According to r2SCAN, TiGe2O6 in Pbcn has a net magnetic moment of 0.0 μB per atom.

According to r²SCAN+rVV10, Cs12O3Te2 in R-3m, no. 166 has a net magnetic moment of 0.0 μB per atom.

According to r2SCAN, Ir5NbSn2 in I4/mmm, no. 139 has a net magnetic moment of 0.0 μB per atom.

At the r2SCAN level, AuO32Ti15 in P-1, no. 2 (remark: the magnetic order is undecided) shows a net magnetic moment of 0.0 μB per atom.

According to r2SCAN, Cs2ZrTi3O9 in P63/m has a net magnetic moment of 0.0 μB per atom.

According to r2SCAN, Ni2SnSe3 in P21 has a net magnetic moment of 0.0 μB per atom.

According to r2SCAN, AlThF7 in P212121 has a net magnetic moment of 0.0 μB per atom.

At the r2SCAN level, As2Fe3 in C2/m, no. 12 shows a net magnetic moment of 0.9 μB per atom.

At the r²SCAN+rVV10 level, O7V3 in C2/c, no. 15 (remark: the magnetic order is undecided) shows a net magnetic moment of 0.1 μB per atom.

At the r2SCAN level, FN7Y8 in Fm-3m, no. 225 shows a net magnetic moment of 0.0 μB per atom.

According to r2SCAN, Mn3Rh2Ir2 in I4/mmm has a net magnetic moment of 0.0 μB per atom.

According to r2SCAN, O6Th2Zr in P-3m1, no. 164 has a net magnetic moment of 0.0 μB per atom.

At the r2SCAN level, La2O6Te in P2/c, no. 13 shows a net magnetic moment of 0.0 μB per atom.

At the r²SCAN+rVV10 level, Pb2Bi2Cu2O4TeSe in P4/nmm shows a net magnetic moment of 0.0 μB per atom.

At the r²SCANh level, O47SeTe16 in C2, no. 5 shows a net magnetic moment of 0.0 μB per atom.

According to r2SCAN, Al4MnNi3 in R-3m, no. 166 has a net magnetic moment of 0.0 μB per atom.

At the r2SCAN level, Ti6O2N in P-31m shows a net magnetic moment of 0.0 μB per atom.

According to PBEsol, GeN3Ti4 in R-3m, no. 166 has a net magnetic moment of 0.0 μB per atom.

At the r²SCAN+rVV10 level, BSe in C2/m, no. 12 shows a net magnetic moment of 0.0 μB per atom.

According to r²SCANh, Bi7Ga15O36PbPd in P1, no. 1 has a net magnetic moment of 0.0 μB per atom.

According to r²SCAN+rVV10, Na2Pd2In in P-3m1 has a net magnetic moment of 0.0 μB per atom.

At the PBEsol level, B2BaNi2 in Cmcm, no. 63 shows a net magnetic moment of 0.0 μB per atom.

According to r2SCAN, Be2GeN4Si in Pmc2_1, no. 26 has a net magnetic moment of 0.0 μB per atom.

According to r²SCAN+U+rVV10, MnNi2O14Re2Te in P-31c, no. 163 (remark: the magnetic order is undecided) has a net magnetic moment of 0.1 μB per atom.

According to PBEsol, C14 Co3Mo2Si has a net magnetic moment of 0.0 μB per atom.

At the r2SCAN level, Li12SiH16 in I-43m shows a net magnetic moment of 0.0 μB per atom.

At the r2SCAN level, Ga3Ni4Ti in R-3m, no. 166 shows a net magnetic moment of 0.0 μB per atom.

According to optB86b-vdW, KNbTe2 in P6_3/mmc, no. 194 has a net magnetic moment of 0.0 μB per atom.

At the r2SCAN level, MnO4ScV in P4_122, no. 91 (remark: the magnetic order is undecided) shows a net magnetic moment of 0.4 μB per atom.

At the r2SCAN level, F3GaNa2O4Te in Imma, no. 74 shows a net magnetic moment of 0.0 μB per atom.

According to r²SCAN+rVV10, Nb12Se25Ti in R3m, no. 160 (remark: the magnetic order is undecided) has a net magnetic moment of 0.1 μB per atom.

According to r2SCAN, AlHfMo8 in C2/m, no. 12 has a net magnetic moment of 0.0 μB per atom.